| crystal | space group | system | method | peak τ-scaled power factor σS²/τ at 300 K [×10¹⁰ W/(m K² s)] | peak τ-scaled power factor σS²/τ at 600 K [×10¹⁰ W/(m K² s)] | peak τ-scaled power factor σS²/τ at 900 K [×10¹⁰ W/(m K² s)] |
|---|---|---|---|---|---|---|
| SrBPO5 | P3121 | electrons | r²SCAN with spin–orbit coupling | 2.9 | 8.0 | 14 |
| Sr3ZnPtO6 | R-3c | holes | HSE06 with spin–orbit coupling | 13 | 12 | 9.6 |